Simulation summary

At the r2SCAN on HSE06 geometries level, C on N's site next to C on N's site in h-BN [P63/mmc] (at the measured lattice, charge -1, spin 1/2, about C2v symmetry, nucleus: N with 3 B at 1.43 to 1.46 Å, 2.54 Å from the atom with the most spin, mean of 2 alike) shows an e²Qq/h (¹⁴N) of -0.55 MHz and a local spin population from Voronoi analysis of 0.018 electrons.